Calculated properties

We ran r2SCAN on Ca6 Mg5 Sr1 [Cmmm] and found that its unscreened Drude plasma frequency ħω_p is 3.26 eV, its minimum principal-axis bare plasma energy ħω_p,min is 2.96 eV, its lowest-energy plasmon is 9.24 eV, its plasmonic figure of merit −ε′/ε″ at 633 nm is 1.3, its solar absorptance of an opaque sample is 27 % and its visible transmittance T_vis at a film thickness of 10 nm is 49 %.
We ran r2SCAN on Cu2 La1 Pt3 [P6/mmm] and found that its unscreened Drude plasma frequency ħω_p is 4.42 eV, its minimum principal-axis bare plasma energy ħω_p,min is 3.94 eV, its plasmonic figure of merit −ε′/ε″ at 633 nm is 0.18, its solar absorptance of an opaque sample is 40 %, its visible transmittance T_vis at a film thickness of 10 nm is 21 % and its width of the energy range where the principal components of Re ε differ in sign is 0.00 eV.